DFT results

La3AsS2 [Immm]
functional: r2SCAN+rVV10
formation energy: -2.27 eV/atom

Zn2NiZr [Cmcm]
functional: DFT-r2SCAN
interband ε2 (0.5 eV): 69
interband ε2 (0.75 eV): 46
interband ε2 (1 eV): 31
interband ε2 (1.25 eV): 24
interband ε2 (1.5 eV): 26
interband ε2 (2 eV): 23

CmNi2Pt3 [P6/mmm]
functional: DFT-r2SCAN
calculated band gap: 0.00 eV

Cr3Fe3SiAs2 [P-62m]
functional: DFT-r2SCAN
field gradient Vzz (Si): -0.79 ×10²¹ V/m²
field gradient's asymmetry (Si): 0.07
field gradient Vzz (As): 2.56 ×10²¹ V/m²
field gradient's asymmetry (As): 0.49
quadrupole coupling size (As): 19.2 MHz
highest NQR line (As): 9.99 MHz

Mn6DyGe6 [P6/mmm]
functional: DFT-r2SCAN
unscreened plasma energy of free electrons: 2.06 eV
least unscreened plasma energy over polarisations: 1.35 eV
lowest plasmon: 19.04 eV
sunlight absorbed by an opaque piece: 47 %
daylight through a 10 nm film: 24 %
width of hyperbolic range: 0.00 eV

TcRbF8 [P4/nmm]
functional: DFT-r2SCAN
electron effective mass: 11.00 m_e

Hf2VAl [P4/mmm]
functional: DFT-r2SCAN
reflectance (450 nm): 55 %
reflectance (550 nm): 52 %
reflectance (633 nm): 51 %
reflectance (650 nm): 51 %

Zn3PtRh2 [P-3m1]
functional: DFT-r2SCAN
interband ε2 (3 eV): 11
interband ε2 (5 eV): 4.6

Tm4RhIn [F-43m]
functional: DFT-r2SCAN
plasma frequency: 1.01 eV
rms Fermi velocity: 1.82 ×10⁵ m/s
resistivity times mean free path: 96.0 ×10⁻¹⁶ Ω m²

Bi4O5F2 [P21]
functional: DFT-r2SCAN
energy above hull: 22 meV/atom
cohesive energy: 3.90 eV/atom
density: 8.04 g/cm³
formation energy with spin-orbit coupling: -1.460 eV/atom

GaPtLu [Pnma]
functional: DFT-r2SCAN
colour CIELAB (L*): 73
colour CIELAB (a*): 1
colour CIELAB (b*): 5
colour CIELAB (C*): 6

ZnCeKSe3 [Cmcm]
functional: r2SCAN+rVV10
nearest neighbours (Zn–Se): 2.43 Å
nearest neighbours (Ce–Se): 2.96 Å
nearest neighbours (K–Se): 3.33 Å

C15H24CrN3 [R3]
functional: r2SCAN+rVV10 shifted to the HSE06 gap
refractive index at 589 nm (across c): 1.74
refractive index at 589 nm (along c): 1.70

MoAgRb2Br6 [R-3m]
functional: r2SCAN+U+rVV10
energy above hull: 10 meV/atom
density: 4.51 g/cm³

Ga4CrV4 [I4/mmm]
functional: DFT-r2SCAN
mean Bader basin volume (V): 12.3 Å³
mean Bader basin volume (Cr): 12.9 Å³
mean Bader basin volume (Ga): 15.9 Å³

Pa2CsBr8 [P-1]
functional: r2SCAN+rVV10
site moments (Pa): 1.19 μB

Tl3Fr2Cl5 [C2/m]
functional: r2SCAN+rVV10 shifted to the HSE06 gap
onset of direct absorption at 1 per μm: 3.84 eV
calculated onset above band gap: 0.04 eV
onset of direct absorption at 10 per μm: 4.62 eV
direct absorption at 589 nm: 0.00 per μm
efficiency of an ideal solar cell 0.5 μm thick by direct absorption: 0.2 %

Ni9Mg2Sc [R-3m]
functional: DFT-r2SCAN
magnetisation: 0.25 T
spin polarisation at Fermi level: -46 %

C19H18O3 [P-1]
functional: r2SCAN+rVV10
electron mass (along [111]): 6.1 m_e
electron mass (at 12° from a): 34 m_e

PtTa2C [R-3m]
functional: DFT-r2SCAN
unscreened plasma energy of free electrons: 5.37 eV
least unscreened plasma energy over polarisations: 3.16 eV
lowest plasmon: 18.71 eV
sunlight absorbed by an opaque piece: 41 %
daylight through a 10 nm film: 25 %
width of hyperbolic range: 0.00 eV

CuY8Te4Se3 [R-3m]
functional: r2SCAN+rVV10
states at Fermi level with spin-orbit coupling: 0.55 per eV per atom

AlTi2C MAX phase
functional: DFT-r2SCAN
mean Bader basin volume (Ti): 10.0 Å³
mean Bader basin volume (Al): 22.5 Å³
mean Bader basin volume (C): 12.9 Å³

Zr3Hf3GeSb2 [P-62m], 121Sb Mössbauer spectrum
functional: DFT-r2SCAN
isomer shift against InSb (Sb): 2.46 mm/s
quadrupole coupling (Sb): -0.50 mm/s
field gradient Vzz (Sb): 1.15 ×10²¹ V/m²
field gradient's asymmetry (Sb): 0.00

Al2Ga5Zn2 [P-1]
functional: DFT-r2SCAN
shear modulus: 11.4 GPa
Young's modulus: 32.3 GPa
Poisson ratio: 0.42
density: 5.64 g/cm³
hydrostatic bulk modulus: 61.0 GPa
universal anisotropy index: 4.5

InNd2Ge2 [P4/mbm]
functional: DFT-r2SCAN
resistivity times mean free path along worst axis: 29.0 ×10⁻¹⁶ Ω m²

W3Ce2O12 [C2/c]
functional: r2SCAN+U shifted to the HSE06 gap
refractive index at 589 nm (along b): 1.97
refractive index at 589 nm (nearly perpendicular to the bc plane): 2.00
refractive index at 589 nm (at 5° from c): 2.03

InRhSr6Ba2 [Fm-3m]
functional: DFT-r2SCAN
site moments (Ba): 0.12 μB
site moments (Rh): 0.25 μB
site moments (In): -0.33 μB

Sn2Nb3Ti2 [C2/m]
functional: DFT-r2SCAN
nearest neighbours (Nb–Nb): 2.79 Å
nearest neighbours (Ti–Nb): 2.85 Å
nearest neighbours (Nb–Sn): 2.91 Å

Rb3Na2AgF9 [C2/m]
functional: DFT-r2SCAN
states at the Fermi level per eV per atom of its element (Ag 4d): 1.49
states at the Fermi level per eV per atom of its element (F 2p): 0.78

Co2Sc6Sb [Immm]
functional: DFT-r2SCAN
mean Bader basin volume (Sc): 15.0 Å³
mean Bader basin volume (Co): 26.1 Å³
mean Bader basin volume (Sb): 39.6 Å³

Al4ZnNi2Zr [I4/mmm]
functional: DFT-r2SCAN
mean Bader basin volume (Zr): 15.6 Å³
mean Bader basin volume (Ni): 20.4 Å³
mean Bader basin volume (Zn): 17.6 Å³
mean Bader basin volume (Al): 10.3 Å³

MoSr3O6 [R-3]
functional: DFT-r2SCAN
elastic constant (C11): 167 GPa
elastic constant (C12): 69.2 GPa
elastic constant (C13): 77.5 GPa
elastic constant (C33): 137 GPa
elastic constant (C44): 31.7 GPa
elastic constant (C14): -0.9 GPa